First-principles data

formula  system  method  largest principal value of the lattice thermal conductivity tensor at 300 K (HSE06, phonon BTE) [W/(m K)]  isotropic average of κl at 300 K in the absence of isotopic disorder (HSE06 Boltzmann transport calculation) [W/(m K)]  fraction of the scattering of heat-carrying phonons arising from four-phonon (4ph) processes in an HSE06 Boltzmann transport calculation at 300 K [%]  phonon mean free path at 50% cumulative lattice thermal conductivity at 300 K (BTE, HSE06) [nm]  κph(300 K) along a from HSE06 Boltzmann transport calculations [W/(m K)]  BTE-calculated LTC along the b axis at 300 K using HSE06 [W/(m K)]
kesterite-type Cu₂SiTe₄Zn  temperature: 300  HSE06  6.33  6.26  12.9  111.0  6.05  6.05